Simulation summary

Task: estimate the DFT-r2SCAN result for orthorhombic Mg$_6$NiAg$_5$ (Immm).
Answer: ε′(633 nm) -12 and imaginary part of the dielectric function at 633 nm 18

Q: What does DFT-r2SCAN give for tetragonal ZrTiAuIn (P4mm)?
A: The lightness in the CIE L*a*b* color space is 75, the a* coordinate in CIELAB color space is -1, the CIE 1976 b* coordinate is 5 and the C* is 5.

Q: What does DFT-r2SCAN give for Zr5VFe4 (P4/mmm)?
A: The logarithmic derivative of the magnetic moment with respect to volume is 3.08 and the modulus of hydrostatic compression is 112 GPa.

Q: What does DFT-r2SCAN give for trigonal TiMo$_2$NiP$_4$ (P-3m1)?
A: The position of the reflectivity dip is 630 nm and the R at the reflectance dip is 46 %.